First-principles data

Calculations on the (11-20) surface of TlAlSSe in R3m, No. 160 (thickness t = 5.5 Å) with DFT-LDA yield an ionization energy of 5.51 eV. Calculations on the (110) surface of CsCl-type RbI in Pm-3m (18.5 Å film) with r2SCAN+D4 yield an ionization energy of 5.18 eV. Measurements on RbI (Fm-3m) find an ionisation energy of 7.3 eV (photoemission threshold). Calculations on the (110) surface of SrCaPBr in P4/mmm, No. 123 (thickness t = 6.1 Å) with DFT (PBEsol) yield an ionization energy of 3.57 eV. With rev-vdW-DF2, we obtain for a nanosheet of ordered Mg0.5Zn0.5I2 in P2/m, No. 10 (layer number N = 1) an ionization energy of 6.40 eV. Calculations on the (100) surface of Mg4CdS5 in I-4m2 (8.1 Å film) with r2SCAN+rVV10 yield an ionization energy of 6.41 eV. With HSE06@PBE, we obtain for the (100) surface of ordered Ga0.2Al0.8P0.6As0.4 in Imm2, No. 44 (thickness t = 7.9 Å) an ionization energy of 5.96 eV. Calculations on substitutional Si (Si_C) in a sheet of carbon (C) (on 1 of 32 sublattice sites) with PBE+D3(BJ) (remark: doubtful) yield an ionization energy of 4.11 eV. Calculations on a nanosheet of alpha-vanadium pentoxide in Pmmn, No. 59 (layer number N = 1) with PBE+D3(BJ) yield an ionization energy of 8.85 eV. With SCAN, we obtain for the (110) surface of chalcopyrite zinc tin antimonide (thickness t = 8.8 Å) an ionization energy of 4.56 eV. Calculations on the (10-10) surface of SnGe in P63mc (7.5 Å film, hydrogen-capped) with DFT (PBEsol) yield an ionization energy of 4.50 eV. With HSEsol, we obtain for the (111) surface of diamond-cubic germanium in Fd-3m, No. 227 (10.0 Å film with H-terminated surfaces) an ionization energy of 4.91 eV. With revPBE+D3(BJ), we obtain for the (100) surface of ordered In0.2Ga0.4Al0.4As in I-4m2, No. 119 (thickness t = 6.1 Å) an ionization energy of 4.75 eV. With PBE+D3(BJ), we obtain for a nanosheet of ordered InSe0.5S0.5 in R3m, No. 160 (3-layer) (remark: doubtful) an ionization energy of 5.96 eV. With PBE+D3(BJ), we obtain for a sheet of PbHgSeTe in P63mc (2 layers) (remark: doubtful) an ionization energy of 5.48 eV. Calculations on a sheet of MoSTe in Cm (2 layers) with PBE0@PBE yield an ionization energy of 5.48 eV. Calculations on the (001) surface of rutile-type calcium bromide in P4_2/mnm, No. 136 (thickness t = 4.4 Å) with DFT (PBEsol) yield an ionization energy of 7.16 eV. Calculations on the (010) surface of lithium indium diselenide (LiInSe2) in Pna2_1, No. 33 (thickness t = 4.3 Å) with r2SCAN+rVV10 yield an ionization energy of 6.43 eV. Calculations on the (010) surface of YSc2AlN4 in C2/m, No. 12 (thickness t = 6.4 Å) with DFT (PBEsol) yield an ionization energy of 2.95 eV. Calculations on the (11-20) surface of InAl3P4 in P3m1 (9.9 Å film) with DFT (PBE) yield an ionization energy of 5.54 eV. With HSE06@PBE, we obtain for the (010) surface of Ga2AlSbAs2 in Imm2, No. 44 (thickness t = 18.8 Å) an ionization energy of 5.04 eV. Calculations on the (110) surface of cubic lithium antimonide (thickness t = 18.5 Å) with optB88-vdW yield an ionization energy of 4.09 eV. Experimentally, Li3Sb (α, Na3As type, P63/mmc) has an ionisation energy of 3.9 eV (photoemissive threshold). With r2SCAN+D3(BJ)-ATM, we obtain for a nanosheet of WSSe (remark: doubtful) an ionization energy of 5.28 eV. With HSE06 hybrid DFT, we obtain for the (11-20) surface of MnHgSeTe in P3m1, No. 156 (thickness t = 8.8 Å) (remark: not the ground state; doubtful: this k-mesh is coarse for a metal) an ionization energy of 5.53 eV. Calculations on the (11-20) surface of ordered AlP0.5Sb0.5 in R3m, No. 160 (thickness t = 6.2 Å) with rSCAN yield an ionization energy of 5.31 eV.